Computed values

bare Ta(110), surface Ta atom (bonded to 10 Ta, and to O of the adsorbate; 0.1 Å above the adsorbate-free surface's top heavy atom; one of 2 alike) beside the adsorbed product of the step OMe* → H2C=O* + H* (earlier: OMe is adsorbed alone), coverage 0.81 per nm²
functional: RPBE ΔSCF on r²SCAN+rVV10 geometries
remark: the product may have lower forms
Ta 4f7/2 BE (vs. EF, one-point calibration to experiment): 22.25 eV
EB(Ta 4f7/2) − EB(substrate Ta 4f7/2): 0.68 eV

bare, distorted (100) surface of cubic TaN, surface Ta atom (bonded to 5 N, and to O of the adsorbate; 0.4 Å below the adsorbate-free surface's top heavy atom; one of 2 alike) beside intact adsorbed O3, coverage 0.65 per nm²
functional: PBEsol ΔSCF on r²SCAN+rVV10 geometries
remark: its lab check passed, but had no case like this; the thin slab distorts; the surface is metastable, as it has a lower form; the slab is probably too thin, so it may be 0.4 eV off; its calibration, in a metal, may not carry over; at best metastable, as a reacted form is lower
Ta 4f7/2 BE (vs. EF, one-point calibration to experiment): 23.77 eV